Computed values

- Al2 As2 In1 P1 in Immm: HSE06 hybrid DFT computed E_gap 0.0 eV
- Cs2H2FBr3 in Fmm2, on the lattice of Cs2H2FCl3: r2SCAN meta-GGA computed E_gap 4.7 eV
- lead diselenide in Pa-3: HSE06 hybrid DFT computed E_gap 1.0 eV
- Ge1 Hf3 Si1 Zr1 in C2: DFT (PBEsol) computed E_gap 0.0 eV
- Mg1 Mo1 N2 in P6_3/mmc, -3% biaxial strain parallel to (10-10): HSE06 hybrid DFT computed E_gap 1.2 eV
- Cd2 Cs2 Li2 S1 Se3 in C2: DFT (PBEsol) computed E_gap 1.8 eV
- Be1 Cd2 Mg1 Te4 in P-42m, +0.8% biaxial strain parallel to (001): GLLB-SC computed E_gap 2.5 eV
- B1 Sb1 Si2 in I-42d: TASK computed E_gap 0.0 eV
- Hf5 S3 Se5 Te2 in P3m1, +3% biaxial strain parallel to (0001): HISS computed E_gap 0.6 eV
- Ge1 Sb1 Se3 in R3m, keeping the GeSbTe3 lattice: HSE03+SOC computed E_gap 0.0 eV
- Cs1 Na2 O6 Rb1 Ti2 in Amm2: HSE06 hybrid DFT computed E_gap 5.3 eV
- Sn2ZrF8 in C2/m, -1.2% biaxial strain in the (001) plane: optB88-vdW computed E_gap 3.8 eV